| Formula | Space group | Method | Result | experiment |
|---|---|---|---|---|
| Sr2SeSO6 | Pm, monoclinic | DFT (PBEsol) | crystallographic density Dx 4.375 g/cm^3; average distance from each atom to its closest neighbor 1.823 Å; cell length a 4.421 Å; length of lattice vector b 5.352 Å; c lattice constant 6.404 Å; conventional unit cell angle β 106.8 degrees | - |
| GeTiO4 | Cmmm | DFT (PBEsol) | crystallographic density Dx 5.143 g/cm^3; average distance from each atom to its closest neighbor 1.912 Å; cell length a 6.404 Å; length of lattice vector b 6.429 Å; c lattice constant 2.894 Å; avg. NN distance at the Ti site (6 neighbors) 1.948 Å | - |
| indium scandium nitride InSc5N6 | P-3m1, trigonal | DFT (LDA) | crystallographic density Dx 5.292 g/cm^3; average distance from each atom to its closest neighbor 2.220 Å; cell length a 3.160 Å; c lattice constant 15.37 Å; avg. NN distance at the In site (6 neighbors) 2.276 Å | - |
| ordered PtS1.5Se0.5 | P3m1, trigonal | PBE+D3(BJ) | crystallographic density Dx 8.185 g/cm^3; average distance from each atom to its closest neighbor 2.415 Å; cell length a 3.595 Å; c lattice constant 20.50 Å; avg. NN distance at the Pt site (6 neighbors) 2.422 Å | - |
| B4N3Sb | Pmm2, orthorhombic | PBE+D3(BJ) | crystallographic density Dx 3.176 g/cm^3; average distance from each atom to its closest neighbor 1.492 Å; cell length a 2.648 Å; length of lattice vector b 6.497 Å | - |
| cubic BaTiO3 | - | DFT (LDA) | crystallographic density Dx 6.274 g/cm^3; average distance from each atom to its closest neighbor 2.140 Å; cell length a 3.952 Å; avg. NN distance at the Ba site (12 neighbors) 2.794 Å | density 6 g/cm³ (cubic perovskite), a = 4.012 Å (perovskite) |
| GaBNP | P-6m2, hexagonal | PBE+D3(BJ) | crystallographic density Dx 3.502 g/cm^3; average distance from each atom to its closest neighbor 1.847 Å; cell length a 3.199 Å; avg. NN distance at the Ga site (3 neighbors) 1.847 Å | - |
| platinum telluride PtTe | P63/mmc, hexagonal | PBE+D3(BJ) | crystallographic density Dx 12.53 g/cm^3; average distance from each atom to its closest neighbor 2.795 Å; cell length a 4.207 Å; c lattice constant 5.579 Å; closest interatomic contact involving platinum 2.790 Å | a = 4.111, c = 5.446 Å (NiAs type) |
| barium tin zirconium oxide BaSnZr2O6 | P4/mmm, tetragonal | DFT (PBEsol) | crystallographic density Dx 6.183 g/cm^3; average distance from each atom to its closest neighbor 2.244 Å; cell length a 4.157 Å; c lattice constant 8.308 Å; avg. NN distance at the Ba site (12 neighbors) 2.945 Å | - |
| tungsten tantalum telluride WTaTe4 | P-6m2, hexagonal | rev-vdW-DF2 | crystallographic density Dx 9.250 g/cm^3; average distance from each atom to its closest neighbor 2.770 Å; cell length a 3.604 Å; c lattice constant 13.96 Å; avg. NN distance at the Ta site (6 neighbors) 2.792 Å | - |
| scandium tantalum oxide ScTaO4 | P-4m2, tetragonal | DFT (PBE) | crystallographic density Dx 7.428 g/cm^3; average distance from each atom to its closest neighbor 2.019 Å; cell length a 3.514 Å; c lattice constant 5.247 Å; avg. NN distance at the Sc site (4 neighbors) 2.058 Å | - |
| ZrFePd intermetallic | Imma, orthorhombic | DFT (PBE) | crystallographic density Dx 8.682 g/cm^3; average distance from each atom to its closest neighbor 2.677 Å; cell length a 5.016 Å; length of lattice vector b 5.314 Å; c lattice constant 7.276 Å; avg. NN distance at the Zr site (16 neighbors) 3.059 Å | - |
| ReSeS | P-3m1, trigonal | r²SCAN+D3(BJ) | crystallographic density Dx 8.555 g/cm^3; average distance from each atom to its closest neighbor 2.448 Å; cell length a 3.299 Å; c lattice constant 24.48 Å; avg. NN distance at the Re site (6 neighbors) 2.450 Å | - |
| MgGe2TiO5 | P3m1, trigonal | r²SCAN+rVV10 | crystallographic density Dx 3.901 g/cm^3; average distance from each atom to its closest neighbor 1.954 Å; cell length a 3.074 Å; avg. NN distance at the Ti site (6 neighbors) 1.997 Å | - |
| NbAl intermetallic | Cmmm, orthorhombic | DFT (r2SCAN) | crystallographic density Dx 5.965 g/cm^3; average distance from each atom to its closest neighbor 2.783 Å; cell length a 4.029 Å; length of lattice vector b 12.95 Å; c lattice constant 3.839 Å | - |
| ordered Ga0.25Al0.75As | Pmm2, orthorhombic | DFT (r2SCAN) | crystallographic density Dx 4.209 g/cm^3; average distance from each atom to its closest neighbor 2.427 Å; cell length a 4.220 Å; length of lattice vector b 5.794 Å; c lattice constant 7.266 Å; avg. NN distance at the As site (5 neighbors) 2.616 Å | - |